r2SCAN predicts that an O vacancy near the amorphous Al2O3/β-Ga2O3(-201) interface (0.7 Å from interface 2 on the amorphous Al2O3 side) (remark: one site in one model; a metastable level in HSE06; a lower structure may be missing; the same calculation in HSE06 missed its lab check) has a transition level above valence band of β-Ga2O3 (+2/+1) of 2.92 eV.